At the DD-r²SCAN level, a Pb_Ga center in β-Ga2O3 (Ga site type: 6 × O at mean 2.00 Å, spin polarization 1 μB at q = 0 and 0 μB at q = -1) (remark: one charge is never the lowest (negative U); the host also self-traps holes; such values missed their lab check) shows a vertical PL energy, valence band hole captured by the defect at q = -1 of 2.87 eV and a Franck-Condon photoionization energy for hole release from charge 0 of 5.16 eV.
At the rev-vdW-DF2 level, an ordered monolayer of the carboxylic acid C11H5F17O2 (R-COOH → RCOO* + ½ H2, R = 1H,1H,2H,2H-perfluorodecyl) on bare (111)-oriented iridium surface (packing density 2.62 molecules/nm², 1 per supercell) shows a no. of gauche bonds in tails of 0 per cell, an average number of bonds to the surface of 2 per molecule and an average distance from the adsorbate's O to the surface Ir atoms it is bonded to of 2.10 Å.